DFT results

Compound & Symmetry & Functional & Remark & Energy of mixing from PbTe and PbSe in the Fm-3m structure [meV/atom] \\
\hline
ordered PbTe$_{0.5}$Se$_{0.5}$ & No. 123 & WC & doubtful: it includes the strain energy of another functional's geometry & 36.10 \\
ordered PbTe$_{0.75}$Se$_{0.25}$ & No. 221 & DFT-PBE & doubtful: the cell and its end members may not have kept one structure & 22.14 \\